First-principles data

## amorphous SiO₂ with a surface OH concentration of 4.1 per nm², reaction O-H* + (O)2Al(OiPr)* → (O)3Al* + iPrOH (later ligand exchange; following O-H* + AlMe2(OiPr) → O-AlMe(OiPr)* + CH4 and then O-H* + O-AlMe(OiPr)* → (O)2Al(OiPr)* + CH4; the grafted Al is bonded to two O, one OH and one Si of the surface), lateral cell area of 1.45 nm²
RPBE//r²SCAN+rVV10 results
remark: r2SCAN+rVV10 missed its lab check on barriers; one patch of a glass that a learned potential made
barrier height: 0.47 eV
ΔE‡_rev (adsorbed products): 0.31 eV
energetic span δE, max(E_j − E_i) with state j after state i, desorption included: 1.67 eV

## dimer-reconstructed Si(100)-(2×1) surface with each dimer atom capped by one H, etch step (*Si)2(*SiH)SiH + H2(g) → (*Si)2SiH2 + *SiH2 (H2 breaking the Si-Si dimer bond), A = 1.18 nm² per surface cell
RPBE//r²SCAN+rVV10 results
remark: r2SCAN+rVV10 missed its lab check on barriers
activation energy from the adsorbed state: 2.59 eV
apparent activation barrier relative to the separated reactants: 2.63 eV
reverse reaction barrier: 2.54 eV
max_(i<j) (E_j − E_i) along the reaction path: 2.63 eV